TASK run on Ca1 Ir1 Y1(110) surface in F-43m, #216, 7.1 Å slab finished: conduction band minimum below the vacuum level = 2.27 eV
PBEsol run on Mo1 Ta1 W4 in P-3m1, #164 finished: ΔHf = -0.08 eV per atom
B3LYP run on Cd5Hg3S4Se4 in R3m finished: theoretical largest energy gap near the Fermi level = 0.911 eV, theoretical energy gap between occupied and unoccupied states = 0.911 eV
r2SCAN run on Cu2 Fe1 Pt3 in Cmmm, #65 (remark: without LO-TO splitting) finished: highest phonon wavenumber at q = 0 (without LO–TO splitting) = 244 cm⁻¹
r2SCAN+SOC run on Al1 Ba1 Mg1 Pt2 in I-4m2, #119 (remark: doubtful: it includes the strain energy of another functional's geometry) finished: ΔHf = -0.87 eV per atom
r2SCAN run on Cu1 Ga5 Te8 in P-42m, #111, neutral Te monovacancy (next to 3 Ga), 28 atoms per supercell finished: average outward movement of the atoms coordinating the defect site = -0.572 Å, maximum host-atom displacement Δr_max = 1.072 Å
r2SCAN run on Ga4P3As in Cmc21, neutral As vacancy, 32-atom cell finished: net μ_spin per cell = 0.926 μ_B, largest local spin magnetic moment μ_spin = 0.101 μ_B
SCAN+rVV10 run on Se1 Ta2 in P4/nmm, #129, Ge-on-Ta substitution (13-fold site), x_Ge = 6.25% finished: mean density of states in a window of roughly ±0.4 eV centred on EF = 0.461 states/eV per atom
PBEsol run on Zr2CrZn in P4/mmm, (110) surface, 6.9 Å film finished: magnetic moment = 0.27 μB/atom
PET-OMat-S+D3(BJ) (machine-learned potential) run on Al2 Mg1 S3 Se1 in Cm, #8 finished: ΔHf = -1.18 eV per atom
r2SCAN run on Al3 Mn1 Ni2, slab cut parallel to the (110) plane, thickness ~8 Å, In replacing the outermost Al atoms finished: magnetic moment = 0.48 μB/atom
PBEsol run on Mg1 Tb1 in Pm-3m, #221 finished: magnetic moment = 3.11 μB/atom
PET-MAD-S 1.6 (machine-learned potential) run on BaY3Ru in Pmma finished: ΔHf = -0.16 eV per atom
PBEsol run on Ga1 Ir1 O6 Sr2 in C2/m, #12, neutral Sr monovacancy, 30 atoms per supercell (remark: doubtful) finished: spin polarization near EF = -10.06 %
HSE06+D3(BJ) run on Nb5SeO in Cmmm (remark: doubtful: it relaxed to a cell whose proportions differ from the given one's by over 8%) finished: volume per atom = 15.9 A^3/atom
HSE06 run on La1 Si1 Zn3 in Fmm2, #42 finished: B0 = 79 GPa
r2SCAN+SOC run on I1 Mo3 Se3 in R-3, #148, neutral antisite Se on the I sublattice, 28 atoms per supercell finished: mean density of states in a window of roughly ±0.4 eV centred on EF = 0.517 states/eV per atom
mBEEF run on Fe1 La2 Na1 O6 in R-3, #148, Co-on-Fe substitution, on 1 of 4 sublattice sites finished: net μ_spin per cell = 11 μ_B, largest local spin magnetic moment μ_spin = 2.473 μ_B
r2SCAN run on ordered Mg0.5Zn0.5Ag in P4/mmm, #123 finished: B0 = 85 GPa
r2SCAN run on RbTlIn2I4 in P2/m finished: B0 = 15 GPa
optB88-vdW run on TaSe2 in P-6m2, Ru substituting for Ta (site 1 of 3), 1 in 16 (remark: doubtful: the cells may differ in a second way, such as a distortion that only some of them made, so their differences needn't come from the stated change) finished: mean density of states in a window of roughly ±0.4 eV centred on EF = 0.542 states/eV per atom
r2SCAN run on Ni3 Pt1 Si8 in Pm-3m, #221 finished: ΔHf = -0.34 eV per atom
HSE12s run on YRh2PdGa4 in R-3m finished: theoretical energy gap = 0.00 eV
r2SCAN+rVV10 run on Fe1 Ir4 Ru4 in I4/mmm, #139 finished: mean density of states in a window of roughly ±0.2 eV centred on EF = 0.960 states/eV per atom, spin polarization near EF = -17.22 %, largest local spin magnetic moment μ_spin = 3.004 μ_B
PBEsol run on Co3 Fe5(100) surface in I4/mmm, #139, 7.9 Å slab finished: workfunction = 4.96 eV
PBEsol run on ordered Zr2Se0.5S0.5 in C2/m, #12 (remark: doubtful: the average over energy may be far from the value at the Fermi level itself, and can even change the other way) finished: mean density of states in a window of roughly ±0.4 eV centred on EF = 0.614 states/eV per atom
PBEsol run on Ba1 Cu1 Ir1(100) surface in C2/m, #12, 21.2 Å slab finished: surface energy = 0.63 J/m^2
PBEsol run on Sr3Pt4Ge2 in C2/m, (110) surface, 7.9 Å film finished: workfunction = 3.25 eV
rMS-RPBEl run on Bi1 Ni1 O4 in I41md, #109 finished: mean density of states in a window of roughly ±0.4 eV centred on EF = 0.080 states/eV per atom, spin polarization near EF = 61.69 %, largest local spin magnetic moment μ_spin = 0.920 μ_B
PBEsol run on Co2 Cu3 Ni2 in R-3m, #166 finished: C13 = 112.0 GPa, C33 = 362.0 GPa, C44 = 69.53 GPa, largest local spin magnetic moment μ_spin = 1.617 μ_B, Poisson's ratio νH in the Hill approximation = 0.315, aggregate compressional wave velocity VP = 5.806 km/s
PBEsol run on ZrNb3Ru in R3m finished: mean density of states in a window of roughly ±0.4 eV centred on EF = 0.840 states/eV per atom, mixing enthalpy with respect to R-3m Zr4Ru and R-3m Nb4Ru = 62.15 meV atom⁻¹
optB86b-vdW+SOC run on Fe1 Ir3 in Pm-3m, #221, Pt-on-Ir substitution, x_Pt = 8.33% finished: mean density of states in a window of roughly ±0.4 eV centred on EF = 1.246 states/eV per atom, maximum absolute site-resolved orbital moment m_orb = 0.103 μ_B